Calculated properties

At the SCAN+rVV10 level, CuSnSbSe3 (P2_1/m) shows an orientationally averaged effective hole mass (harmonic average) of 0.241 m_0.